The (101) surface of ScZr4In5 (P4/mmm) (9.3 Å film) was studied in DFT (PBEsol), where its surface energy equals 1.61 J/m2.